[PBEsol] TaNbCN in P3m1, +1.2% biaxial strain in the (0001) plane: relative change in the (0001) interplanar spacing = -0.718 %